Computed values

We ran r²SCAN on L12 Mg3Sn and found that its density of states within about 0.2 eV of the Fermi level is 0.365 states/eV per atom and its mean Fermi velocity is 9.918 10⁵ m/s.

We ran GGA-PBE on PdNiGe2 [No. 31] (ε_biax = -2.4% in the (010) plane, all other strains zero) and found that its density of states within about 0.2 eV of the Fermi level is 0.271 states/eV per atom, its energy relative to the unstrained cell is 16.83 meV/atom and its mean in-plane stress, positive in tension is -7.400 GPa.

We ran GGA-PBE on HfTa3C4 [No. 221] ((111) plane strained biaxially by +2%) and found that its density of states within about 0.2 eV of the Fermi level is 0.292 states/eV per atom, its energy relative to the unstrained cell is 16.25 meV/atom and its mean in-plane stress, positive in tension is 11.16 GPa.

We ran GGA-PBE on CuAlO2 (copper aluminum oxide) [No. 160] (remark: doubtful) and found that its density of states within about 0.2 eV of the Fermi level is 0.308 states/eV per atom.

When PtNiAl3 [No. 156] is calculated with GGA-PBEsol, the density of states within about 0.2 eV of the Fermi level is 0.213 states/eV per atom.

We ran GGA-PBE on MgZnSSe [P4/mmm] (remark: doubtful) and found that its density of states within about 0.2 eV of the Fermi level is 0.091 states/eV per atom.

When Fe [Fm-3m] is calculated with r²SCAN (remark: doubtful), the density of states within about 0.2 eV of the Fermi level is 1.542 states/eV per atom and the mean Fermi velocity is 3.890 10⁵ m/s.

When beta-MoGe2 [I4/mmm] (-1% biaxial strain in the (001) plane) is calculated with r²SCAN, the density of states within about 0.2 eV of the Fermi level is 0.171 states/eV per atom, the mean Fermi velocity is 4.204 10⁵ m/s, the energy relative to the unstrained cell is 4.070 meV/atom and the mean in-plane stress, positive in tension is -4.200 GPa.

When ZrPt3Si4 [No. 6] (ε_biax = +3% in the (001) plane, all other strains zero) is calculated with WC, the density of states within about 0.2 eV of the Fermi level is 0.506 states/eV per atom.

When wilkmanite (trinickel tetraselenide) [No. 12] (ε_biax = +4.5% in the (010) plane, all other strains zero) is calculated with GGA-PBE, the density of states within about 0.2 eV of the Fermi level is 0.673 states/eV per atom, the energy relative to the unstrained cell is 33.98 meV/atom and the mean in-plane stress, positive in tension is 6.333 GPa.

When LiFeP [No. 129] (under uniaxial strain of -3% in the [001] direction) is calculated with LDA, the density of states within about 0.2 eV of the Fermi level is 0.504 states/eV per atom, the energy relative to the unstrained cell is 4.572 meV/atom and the uniaxial stress, positive in tension is -3.606 GPa.

We ran LDA on Pb2BiTaO6 [P4/mmm] (at 9 GPa) and found that its density of states within about 0.2 eV of the Fermi level is 0.216 states/eV per atom.

When Ti5Al2C3 [R-3m] (+1% uniaxial strain along [0001], other dimensions held) is calculated with GGA-PBE, the density of states within about 0.2 eV of the Fermi level is 0.324 states/eV per atom, the energy relative to the unstrained cell is 1.165 meV/atom and the uniaxial stress, positive in tension is 2.762 GPa.

When TaWMoN3 [No. 146] ((0001) plane strained biaxially by +3%) is calculated with r²SCAN (remark: doubtful: the average over energy may be far from the value at the Fermi level itself, and can even change the other way), the density of states within about 0.2 eV of the Fermi level is 0.504 states/eV per atom.

When AuBiSSe [No. 160] is calculated with optB88-vdW, the density of states within about 0.2 eV of the Fermi level is 0.259 states/eV per atom and the mean Fermi velocity is 4.111 10⁵ m/s.

When Sn4SiC3 [Pmm2] is calculated with r²SCAN (remark: doubtful), the density of states within about 0.2 eV of the Fermi level is 0.321 states/eV per atom.

We ran rSCAN on WRu2N3 [No. 187] and found that its density of states within about 0.2 eV of the Fermi level is 0.686 states/eV per atom.

We ran SCAN on Sc2AgSnN4 [No. 187] and found that its density of states within about 0.2 eV of the Fermi level is 0.270 states/eV per atom.

When rock-salt TiN [Fm-3m] is calculated with LDA, the density of states within about 0.2 eV of the Fermi level is 0.392 states/eV per atom and the mean Fermi velocity is 7.440 10⁵ m/s.

When B2 NiMn [No. 221] ((001) plane strained biaxially by +2%) is calculated with GGA-PBE, the density of states within about 0.2 eV of the Fermi level is 0.675 states/eV per atom, the mean Fermi velocity is 3.936 10⁵ m/s, the spin polarisation near the Fermi level is -51.98 %, the largest spin moment on one atom is 3.566 μB and the mean in-plane stress, positive in tension is 2.099 GPa.

When cubic perovskite SrNbO3 [Pm-3m] (-3% uniaxial strain along [001]) is calculated with LAK, the density of states within about 0.2 eV of the Fermi level is 0.234 states/eV per atom.

We ran GGA-PBE on antiperovskite Fe3NiN and found that its density of states within about 0.2 eV of the Fermi level is 0.988 states/eV per atom, its spin polarisation near the Fermi level is -61.57 %, its largest spin moment on one atom is 2.414 μB, its Drude plasma energy (mean over directions) is 3.752 eV and its resistivity times mean free path, ρλ (mean over directions) is 10.37 10⁻¹⁶ Ω m².

We ran r²SCAN on L12 Pd3Fe [Pm-3m] (remark: doubtful) and found that its density of states within about 0.2 eV of the Fermi level is 0.612 states/eV per atom.

When HfNb3N4 [No. 187] ((10-10) plane strained biaxially by -2.25%) is calculated with GGA-PBEsol, the density of states within about 0.2 eV of the Fermi level is 0.200 states/eV per atom, the energy relative to the unstrained cell is 24.88 meV/atom and the mean in-plane stress, positive in tension is -16.73 GPa.

When FePtPd2 [No. 225] (under 2 GPa pressure) is calculated with GGA-PBEsol, the density of states within about 0.2 eV of the Fermi level is 0.837 states/eV per atom, the mean Fermi velocity is 2.984 10⁵ m/s, the spin polarisation near the Fermi level is -19.88 % and the largest spin moment on one atom is 3.200 μB.

When Ag (silver) is calculated with LDA, the density of states within about 0.2 eV of the Fermi level is 0.251 states/eV per atom, the mean Fermi velocity is 14.72 10⁵ m/s, the shear modulus (Hill average) is 37.04 GPa, the Young's modulus (Hill average) is 101.6 GPa, the elastic constant C11 is 155.1 GPa and the elastic constant C12 is 120.8 GPa. As measured, it has a shear modulus of 30.3 GPa (fcc), a Young's modulus of 80 GPa (bulk), a C11 of 124 GPa (A1, single crystal, 298 K, adiabatic) and a C12 of 93 GPa (single crystal, 300 K).

We ran GGA-PBEsol on NiCu2 [No. 139] (remark: doubtful) and found that its density of states within about 0.2 eV of the Fermi level is 0.640 states/eV per atom.

We ran RPBE on CuHgO2 [No. 156] and found that its density of states within about 0.2 eV of the Fermi level is 0.930 states/eV per atom and its mean Fermi velocity is 1.648 10⁵ m/s.

When B2 CoFe is calculated with LDA (VWN), the density of states within about 0.2 eV of the Fermi level is 0.917 states/eV per atom, the mean Fermi velocity is 3.305 10⁵ m/s, the spin polarisation near the Fermi level is -64.90 % and the largest spin moment on one atom is 2.671 μB. Experimentally, it has an ordered moment of 3 μB (B2, for Fe, ordered alloy, approximate value, polarised neutron diffraction).

When W3Re [No. 223] is calculated with GGA-PBE, the density of states within about 0.2 eV of the Fermi level is 0.847 states/eV per atom.

When IrNiSi4 [R-3m] (at 2.5 GPa) is calculated with GGA-PBEsol, the density of states within about 0.2 eV of the Fermi level is 0.215 states/eV per atom.

When BiI [Pm-3m] is calculated with GGA-PBE (remark: doubtful), the density of states within about 0.2 eV of the Fermi level is 0.809 states/eV per atom.